{"compound": "VHf₂WO₈", "space_group": "Pm", "system": "on the lattice of WTi2VO8", "method": "PBEsol", "net spin moment [μ_B/atom]": 0.17}
{"compound": "Co2FeAl", "space_group": "Cmmm", "method": "SCAN", "net spin moment [μ_B/atom]": 1.27, "experimental value": "Co2FeAl (Fm-3m): saturation moment per atom = 1.38 μB"}
{"compound": "Fe6PtNi", "space_group": "P4/mmm", "method": "PBE+rVV10L", "net spin moment [μ_B/atom]": 2.17}
{"compound": "Re2CoSi", "space_group": "F-43m", "system": "on the lattice of Mn2CoSi", "method": "PBE", "net spin moment [μ_B/atom]": 0.33}
{"compound": "TaCrMoC3", "space_group": "P3m1", "system": "+1% biaxial strain in the (0001) plane", "method": "PBE", "net spin moment [μ_B/atom]": 0.28}
{"compound": "H2PbFe2As2O10", "space_group": "C2/m", "method": "LDA", "net spin moment [μ_B/atom]": 0.35}
{"compound": "VOCl", "system": "sheet, -2.4% biaxial strain in its plane", "method": "LDA", "net spin moment [μ_B/atom]": 0.67}
{"compound": "IrMn", "space_group": "P4/mmm", "method": "PBE", "net spin moment [μ_B/atom]": 0.00}
{"compound": "LaCeMg₂", "space_group": "Fm3̄m", "system": "+1% biaxial strain in the (001) plane", "method": "PBEsol", "net spin moment [μ_B/atom]": 0.23}
{"compound": "MnMg₇As₄", "space_group": "P4̄2m", "method": "PBE", "net spin moment [μ_B/atom]": 0.22}
{"compound": "SbFeSe3", "space_group": "R3", "system": "+1.6% uniaxial strain along [11-20]", "method": "PBEsol", "net spin moment [μ_B/atom]": 0.00}
{"compound": "Sc4RuNi6Al6", "space_group": "Im-3m", "method": "PBE", "net spin moment [μ_B/atom]": 0.00}
{"compound": "FeCaBO₄", "space_group": "Ccc2", "method": "PBE+U", "net spin moment [μ_B/atom]": 0.00}
{"compound": "NiFe₃N", "space_group": "Pm3̄m", "system": "+1.5% uniaxial strain along [110], other dimensions held", "method": "LDA", "net spin moment [μ_B/atom]": 1.28, "experimental value": "unstrained NiFe3N (Pm-3m): saturation moment per atom = 1.44 μB"}
{"compound": "TlMn7O12", "space_group": "Im-3", "method": "r2SCAN", "net spin moment [μ_B/atom]": 1.30}
{"compound": "FeBi₂ScO₆", "space_group": "R3", "system": "+2% biaxial strain in the (0001) plane", "method": "LDA", "remark": "not the ground state", "net spin moment [μ_B/atom]": 0.50}
{"compound": "Ni₉Fe₂Mn", "space_group": "P3̄m1", "system": "+3% uniaxial strain along [11-20], other dimensions held", "method": "PBEsol", "net spin moment [μ_B/atom]": 1.21}
{"compound": "AlNiCo", "space_group": "Cm", "method": "LDA", "net spin moment [μ_B/atom]": 0.11}
{"compound": "Mn2AsBr", "space_group": "R3m", "method": "rev-vdW-DF2", "net spin moment [μ_B/atom]": 0.00}
{"compound": "NiBN₂", "space_group": "P6̄m2", "system": "on the lattice of FeBN2", "method": "PBE", "net spin moment [μ_B/atom]": 0.00}
{"compound": "Fe₂BiLaO₆", "space_group": "R3", "method": "PW91", "net spin moment [μ_B/atom]": 0.60}
{"compound": "Cr3Te", "space_group": "Fm-3m", "method": "r2SCAN", "net spin moment [μ_B/atom]": 0.79}
{"compound": "Co₂Fe", "space_group": "P6̄m2", "method": "LDA", "remark": "doubtful", "net spin moment [μ_B/atom]": 0.52}
{"compound": "RuZrBa₂O₆", "space_group": "P4/mmm", "method": "PBEsol", "remark": "not the ground state; doubtful", "net spin moment [μ_B/atom]": 0.07}